Calculated properties

AgAuTe2 [P3m1, No. 156]
functional: OFR2
volume: 29.4 Å³ per atom

Pt2Ni2GeSi [P4mm]
functional: rev-vdW-DF2
volume: 13.3 Å³ per atom

ScB2C2 [I4/mcm, No. 140]
functional: r²SCAN
volume: 9.1 Å³ per atom

CaZrRhAl [F-43m, No. 216]
functional: r²SCAN
volume: 18.3 Å³ per atom